- CaMn3Si2 (space group P6/mmm): r2SCAN max. atomic moment 3.13 μ_B, μ0M 0.00 T, Fermi-level spin polarization magnitude 0.0 %, energy by which FM order is favored over the best competing order -103 meV per magnetic atom
- Zn3Fe3O8 (space group C2/m): r2SCAN+U (remark: the magnetic order is undecided) max. atomic moment 3.93 μ_B, μ0M 0.00 T, Fermi-level spin polarization magnitude 0.0 %, energy by which FM order is favored over the best competing order -2 meV per magnetic atom
- Rb3GdF6 (space group P21/c): r2SCAN (remark: the magnetic order is undecided) max. atomic moment 6.84 μ_B, μ0M 0.38 T, energy by which FM order is favored over the best competing order 0.0 meV per magnetic atom
- SrCaFe2O5 (space group P4/mmm): r2SCAN max. atomic moment 3.54 μ_B, μ0M 0.00 T, energy by which FM order is favored over the best competing order -367 meV per magnetic atom
- Mn9Ga7Ge4 (space group P4mm): r2SCAN max. atomic moment 3.59 μ_B, μ0M 0.16 T, Fermi-level spin polarization magnitude 15 %, energy by which FM order is favored over the best competing order -73 meV per magnetic atom
- Ca4FeO5 (space group C2/m): r2SCAN+U max. atomic moment 3.50 μ_B, μ0M 0.00 T, energy by which FM order is favored over the best competing order -14.6 meV per magnetic atom
- Sr2InRuO6 (space group P21/c): r2SCAN max. atomic moment 1.59 μ_B, μ0M 0.00 T, energy by which FM order is favored over the best competing order -15 meV per magnetic atom
- FeCo2B3 (space group Pnma): r2SCAN (remark: the magnetic order is undecided) max. atomic moment 1.56 μ_B, μ0M 0.31 T, Fermi-level spin polarization magnitude 46 %, energy by which FM order is favored over the best competing order 2 meV per magnetic atom
- BaYCo4P4 (space group P4/mmm): r2SCAN (remark: the magnetic order is undecided) max. atomic moment 0.76 μ_B, μ0M 0.22 T, Fermi-level spin polarization magnitude 9 %, energy by which FM order is favored over the best competing order 0.0 meV per magnetic atom
- CdFeS2 (space group I-42d): r2SCAN+rVV10 max. atomic moment 3.24 μ_B, μ0M 0.00 T
- YMoO4 (space group I41/a): r2SCAN max. atomic moment 0.44 μ_B, μ0M 0.00 T, energy by which FM order is favored over the best competing order -2 meV per magnetic atom
- Fe4O5 (space group I4/m): r2SCAN+U max. atomic moment 3.70 μ_B, μ0M 0.00 T, energy by which FM order is favored over the best competing order -89 meV per magnetic atom
- CaMg2MnH8 (space group P-3m1): r2SCAN (remark: the magnetic order is undecided) max. atomic moment 0.74 μ_B, μ0M 0.00 T, energy by which FM order is favored over the best competing order -1 meV per magnetic atom
- Li4Mn2AgSb3 (space group Imm2): r2SCAN max. atomic moment 4.21 μ_B, μ0M 0.00 T, energy by which FM order is favored over the best competing order -294 meV per magnetic atom
- Rh2MnSi (space group Pmma): r2SCAN max. atomic moment 3.98 μ_B, μ0M 0.00 T, Fermi-level spin polarization magnitude 0.0 %, energy by which FM order is favored over the best competing order -93 meV per magnetic atom
- Ba2MnRuO6 (space group I4/mmm): r2SCAN+U max. atomic moment 3.29 μ_B, μ0M 0.00 T, Fermi-level spin polarization magnitude 0.0 %, energy by which FM order is favored over the best competing order -113 meV per magnetic atom
- LiCuFe2O4 (space group Pm): r2SCAN+U max. atomic moment 3.68 μ_B, μ0M 0.00 T, energy by which FM order is favored over the best competing order -223 meV per magnetic atom
- EuB2O2S2 (space group C2/c): r2SCAN (remark: the magnetic order is undecided) max. atomic moment 6.85 μ_B, μ0M 0.68 T, energy by which FM order is favored over the best competing order 1 meV per magnetic atom
- GdCu6O8I (space group Fm-3m): r2SCAN max. atomic moment 6.84 μ_B, μ0M 0.18 T, Fermi-level spin polarization magnitude 94 %, energy by which FM order is favored over the best competing order -20 meV per magnetic atom
- manganese(II) fluoride (space group Fd-3m): r2SCAN max. atomic moment 4.03 μ_B, μ0M 0.00 T, energy by which FM order is favored over the best competing order -51 meV per magnetic atom [expt.: MnF2 (rutile, P42/mnm): ordered moment 5 μB (for Mn)]
- NiMnO2(OH)2 (space group Fdd2): r2SCAN max. atomic moment 2.46 μ_B, μ0M 0.00 T, energy by which FM order is favored over the best competing order -42 meV per magnetic atom
- VMoO4F2 (space group P21/m): r2SCAN+rVV10 (remark: the magnetic order is undecided) max. atomic moment 0.32 μ_B, μ0M 0.00 T, Fermi-level spin polarization magnitude 0.0 %, energy by which FM order is favored over the best competing order -3.9 meV per magnetic atom
- Sr2CuOsO6 (space group I4/m): r2SCAN max. atomic moment 0.82 μ_B, μ0M 0.09 T, Fermi-level spin polarization magnitude 100 %, energy by which FM order is favored over the best competing order -20 meV per magnetic atom
- Mn4NiSn4 (space group P63/mmc): r2SCAN max. atomic moment 3.84 μ_B, μ0M 0.00 T, Fermi-level spin polarization magnitude 0.0 %, energy by which FM order is favored over the best competing order -14 meV per magnetic atom